Computed values

GGA-PBEsol gives Au4Be3 (I4/mmm, no. 139) an electrical resistivity of a square nanowire 8 nm wide at room temperature of 18.6 μΩ-cm.
GGA-PBEsol predicts that Nb2SnB (P63/mmc) has an electrical resistivity of a square nanowire 8 nm wide at room temperature of 29.1 μΩ-cm.
GGA-PBEsol predicts that KAu5 (P6/mmm) has an electrical resistivity of a square nanowire 8 nm wide at room temperature of 18.7 μΩ-cm.
GGA-PBEsol predicts that ORhY3 (Pnma, no. 62) has an electrical resistivity of a square nanowire 8 nm wide at room temperature of 182.7 μΩ-cm.